{"compound": "first intermediate in the aqueous cleavage of the Si-Si bond of SiF2-Si on an edge of a ten-atom cage cut from silicon and capped with H, as on a (100) face (a cluster model of silicon) by NH2O⁻", "system": "3 further explicit waters, etchant at 1 mol/L, associative path; at this point: adduct", "method": "ωB97M-V/SMD//B3LYP-D4", "Wiberg bond index of the Si–Si bond to the leaving group": 0.88, "partial charge on the central Si from IAO population analysis [e]": 1.23, "charge of the departing Si atom in the intrinsic atomic orbital basis [e]": -0.04, "Wiberg bond index (WBI) for the new Si-O bond": 0.66}
{"compound": "first transition state in the aqueous cleavage of the Si-Si bond of SiF3-Si(SiH3)(GeH3)2 (a cluster model of SiGe) by water", "system": "3 further explicit waters, in pure water, associative path; at this point: Si-O forms and H transfer", "method": "ωB97M-V/SMD//B3LYP-D4", "Wiberg bond index of the Si–Si bond to the leaving group": 0.88, "partial charge on the central Si from IAO population analysis [e]": 1.70, "charge of the departing Si atom in the intrinsic atomic orbital basis [e]": -0.19, "Wiberg index of the developing Si···O bond": 0.25}